Crystal	System	Functional	Remark	Result
the reaction SiH2Cl2* → SiH2Cl* + Cl* on Si-terminated tetragonal WSi2(112)	-	r2SCAN+rVV10//rev-vdW-DF2	the same calculation in rev-vdW-DF2 missed its lab check	activation barrier from the adsorbed reactant 0.58 eV; energy of the transition state relative to the gas-phase reactant 0.19 eV
polar orthorhombic (Pca21) HfO2 with Nd on 12.5% of the cation sites and compensating vacancies on 3.12% of the O sites	stress-free, one quasi-random Hf28Nd4O62 cell	hybrid DFT (HSE06)	not checked against measurements; the polar phase is strongly distorted; 4f levels left out	computed band gap (counting any defect levels) 5.66 eV
gaseous SeH(SMe)	name: hydrido(methanethiolato)selenium	binary-encounter-Bethe (BEB) theory on Hartree-Fock orbitals with an ωB97M-V threshold	not checked against measurements	total electron-impact ionization cross section at 70 eV 11.2 Å²; total electron-impact ionization cross section at 100 eV 10.5 Å²; total electron-impact ionization cross section at 200 eV 7.85 Å²; total electron-impact ionization cross section at 500 eV 4.40 Å²; total electron-impact ionization cross section at 1000 eV 2.62 Å²
amorphous Hf₀.₅Zr₀.₅O₂/amorphous SiO₂ heterostructure	O atom (bonded to 1 Si at 1.67 Å and 2 Zr at 2.18 Å; 0.6 Å into the amorphous Hf0.5Zr0.5O2 from the interface) in a stack	HSE06 ΔSCF	atoms' shifts narrowly missed their lab check; one small model of the interface	core-level O 1s binding-energy shift (relative to the mean line inside the amorphous Hf0.5Zr0.5O2) 1.35 eV
gaseous HC3N	name: cyanoacetylene	B2GP-PLYP-D3(BJ)//ωB97X-D3(BJ)	not checked against measurements	anion vertical detachment energy 1.06 eV
a-In-Zn-O (cation ratio In:Zn = 2:1)	O atom (bonded to 3 In and 1 Zn at 2.09 to 2.14 Å), sample 2, generated by quenching, no defect introduced	r2SCAN with semicore states	such values missed their lab check; a learned potential made the glass	quadrupole coupling C_Q of ¹⁷O -2.54 MHz
2H-Se₂W	substitutional S impurity at the Se site	DD-RSH-CAM	-	only stable charge 0.00 e
SiBr adsorbed on (112)-oriented, Si-terminated tetragonal MoSi₂ after prior adsorption of 12.1 O atoms/nm²	supercell area of 1.24 nm²	optB88-vdW//rev-vdW-DF2	the same calculation in rev-vdW-DF2 missed its lab check on clean surfaces; the surface itself rearranges; the layer has a lower arrangement that the search missed; may include a further rebuilding of the surface	formation energy (against SiH4(g), HBr(g) and H2(g)) -0.45 eV; change in adsorption energy from the clean surface (positive if weaker) 0.60 eV